First-principles data

Task: estimate the LDA result for ThOsIrAsP [P4/nmm, #129].
Answer: E_f -0.9 eV per atom

Task: estimate the HSE06+D3 result for Li2PbO3 [C2/c, #15].
Answer: E_f -1.5 eV per atom